Task: estimate the DFT (r2SCAN) result for an In atom (bonded to 5 O; to 6 O without the defect; 2.38 Å from the defect) at an O vacancy holding one H (charge -1; as H on metal; the missing O was bonded to 2 In and 1 Ga; nearest metals Ga at 1.8 Å, In at 2.0 Å, In at 2.4 Å, In at 3.4 Å and In at 3.5 Å) in amorphous indium-gallium oxide (2:1 In:Ga) (remark: such values missed their lab check, which had only other elements; a learned potential made the glass; it may ionize in a larger cell; metals trap two of the electrons, and in HSE06 such forms are almost never as stable as charge +1; includes a lasting rearrangement of the glass).
Answer: ¹¹⁵In NMR quadrupolar coupling parameter C_Q 345 MHz and η (EFG) 0.66

Q: What does LAK on r²SCAN geometries give for an In atom (neighbours O at 2.10, 2.20, 2.25, 2.27 and 2.42 Å; H at 1.80 Å; nearest metal In at 3.02 Å; 1.8 Å from the defect) at interstitial H (charge -1; as H on metal; nearest metals In at 1.8 Å, In at 1.9 Å, Zn at 2.9 Å, In at 3.0 Å and In at 3.2 Å) in amorphous indium-zinc oxide (2:1 In:Zn) (remark: such values missed their lab check, which had only other elements; a learned potential made the glass; usually not the lowest form at this charge)?
A: The ¹¹⁵In NMR quadrupolar coupling parameter C_Q is -293 MHz and the η (EFG) is 0.27.

Q: What does LAK on r²SCAN geometries give for an In atom (bonded to 6 O; 3.60 Å from the defect) at interstitial H (charge -1; as H on metal; nearest metals In at 1.8 Å, In at 1.9 Å, In at 2.1 Å, Zn at 3.1 Å and In at 3.4 Å) in amorphous In-Zn oxide (In:Zn = 5:1) (remark: such values missed their lab check, which had only other elements; a learned potential made the glass; the structure isn't a minimum in HSE06; usually not the lowest form at this charge)?
A: The ¹¹⁵In NMR quadrupolar coupling parameter C_Q is 86 MHz.

Q: What does LAK on r²SCAN geometries give for an In atom (bonded to 4 O; to 5 O without the defect; 2.34 Å from the defect) at an O vacancy (charge +2; the missing O was bonded to 4 In; nearest metals In at 2.0 Å, In at 2.2 Å, In at 2.3 Å, In at 2.3 Å and Ga at 3.4 Å) in amorphous In-Ga-Zn-O (In:Ga:Zn = 10:1:1) (remark: such values missed their lab check, which had only other elements; a learned potential made the glass)?
A: The ¹¹⁵In NMR quadrupolar coupling parameter C_Q is -344 MHz.

Q: What does DFT (r2SCAN) give for an In atom (bonded to 5 O at 2.02 to 2.20 Å) in amorphous In-Ga-Zn-O (In:Ga:Zn = 2:3:1) (quenched, defect-free, sample ID 4) (remark: such values missed their lab check, which had only other elements; a learned potential made the glass; the sign means little, as η is near 1)?
A: The ¹¹⁵In NMR quadrupolar coupling parameter C_Q is -177 MHz and the η (EFG) is 0.99.